crystal, space group, system, theory, remark, conduction band minimum below the vacuum level [eV]
BeHgS2, Pmn21, "(010) surface, 22.9 Å film", HISS, -, 3.8
Cd₂HgS₂Se(010) slab, #44, film 4.2 angstroms in thickness, mBEEF, -, 4.0
magnesium pyrovanadate(110) slab, #12, film 10.1 angstroms in thickness, r2SCAN, -, 4.6
ZrSnS₃Se, #8, "free-standing 2D crystal, 1L", r2SCAN+D3(BJ), doubtful, 6.2
TlHfS₂F(100) slab, #11, film 15.0 angstroms in thickness, HSE06, -, 4.3
SrMgSn intermetallic, #62, "(001)-oriented surface, film 4.4 angstroms in thickness", TM, -, 2.0
mercury tin sulfide (HgSnS), #156, "(11-20)-oriented surface, film 9.9 angstroms in thickness", HSE06, -, 3.5
LiSnBr3, P21/m, "(010) surface, 8.6 Å film", HISS, -, 2.9
HgZn2Te3, I-4m2, "(100) surface, 6.6 Å film", MS1, -, 3.7
MgLu2TiO6, R-3, "(11-20) surface, 8.1 Å film", r2SCAN+rVV10, -, 2.8
NiSi₂P₃(100) slab, #44, film 7.0 angstroms in thickness, r2SCAN+rVV10, -, 5.4
Ga₃AlBAs₅(100) slab, #44, film 7.7 angstroms in thickness, HSE06, -, 4.2